Calculated properties

We ran RPBE on a (11-20)-oriented surface of SrCdSnH2 (space group No. 156) (9.5 Å film) and found that its surface energy is 0.37 J/m². When a (0 1 0)-oriented surface of Al6P4SbAs (space group No. 8) (6.0 Å film) is calculated with PBE (remark: doubtful: it includes the strain energy of another functional's geometry), the surface energy is 0.94 J/m². We ran PBE on a (1 1 0)-oriented surface of TaB (space group No. 225) (11.4 Å film) and found that its surface energy is 4.11 J/m². We ran MACE-MPA-0 (machine-learned potential) on a (1 1 0)-oriented surface of CoAgCu (space group No. 107) (5.5 Å film) and found that its surface energy is 1.19 J/m². We ran PET-OMAD-S (machine-learned potential) on a (0 0 1)-oriented surface of ZrSi2-type HfSi2 (5.5 Å film) and found that its surface energy is 1.83 J/m². When a (1 0 0)-oriented surface of In3P2As (space group No. 119) (4.3 Å film) is calculated with SevenNet-l3i5 (machine-learned potential), the surface energy is 0.44 J/m². We ran PBE on the (100) surface of marcasite-type RuSb2 (space group Pnnm) (15.0 Å film) and found that its surface energy is 1.60 J/m². We ran MACE-MPA-0 (machine-learned potential) on the (100) surface of HfTiSi2 (space group Pmn21) (5.5 Å film) and found that its surface energy is 1.85 J/m². We ran PBE on a (1 0 0)-oriented surface of ScB2N3 (space group No. 12) (10.9 Å film) and found that its surface energy is 0.25 J/m². When a (1 0 0)-oriented surface of FeCo4 (space group No. 12) (10.7 Å film) is calculated with PBEsol, the surface energy is 2.88 J/m². We ran PBE on a (0 1 0)-oriented surface of InS (space group No. 58) (10.7 Å film) and found that its surface energy is 0.73 J/m². We ran PBE on a (10-10)-oriented surface of Li3YBi2 (space group No. 164) (16.1 Å film) and found that its surface energy is 0.79 J/m². We ran PET-MAD-S 1.6 (machine-learned potential) on a (0 0 1)-oriented surface of beta-WB (7.8 Å film) and found that its surface energy is 3.58 J/m². When a (0 0 1)-oriented surface of Mg4Zn3O7 (space group No. 12) (13.4 Å film) is calculated with r2SCAN+D3(BJ)-ATM, the surface energy is 1.69 J/m². When a (0001)-oriented surface of Mn3Sn (space group No. 194) (4.2 Å film) is calculated with PET-OMat-S (machine-learned potential), the surface energy is 1.20 J/m². When the (10-10) surface of Sn3SeTe2 (space group P-3m1) (11.3 Å film) is calculated with r2SCAN (remark: doubtful: it includes the strain energy of another functional's geometry), the surface energy is 0.28 J/m².